Calculated properties

Within PBEsol, K₂GeCl₆ (I4/m) (remark: doubtful) is found to have a hole conductivity effective mass (directional harmonic mean) of 1.979 m0.
Y₄Bi₃Sb (Cmmm) was studied in LDA, where its formation energy from the elements equals -1.0 eV atom⁻¹.
Within LDA, BaZnO2 (R-3m) (at 2 GPa) is found to have a computed E_g of 2.3 eV.
Ba₂AlTaO₆ (Fm-3m) was studied in r²SCAN+rVV10, where its electron band mass equals 0.90 m0.